First-principles data

Crystal, Space group, System, Method, Result
12R-PbI2, R-3m, -, r2SCAN+rVV10, number of electrons in occupied 6s states per Pb atom 2.0; barycentre of the filled part of the Pb 6s band referenced to the valence band edge Ev -6.92 eV; number of electrons in occupied 6p states per Pb atom 1.6; number of electrons in occupied 5p states per I atom 5.3; barycentre of the filled part of the I 5p band referenced to the valence band edge Ev -1.56 eV
Ir2PdAl8, "Immm, No. 71", 193Ir nuclear gamma resonance (NGR) spectrum, r2SCAN meta-GGA, Ir Mössbauer isomer shift with respect to iridium metal 0.68 mm/s
ScRhO3, "P21/c, No. 14", -, r2SCAN meta-GGA, theoretical minimum direct band gap 1.54 eV
LaAgZn2Al, "Imm2, No. 44", -, r2SCAN meta-GGA, bulk modulus B0 77 GPa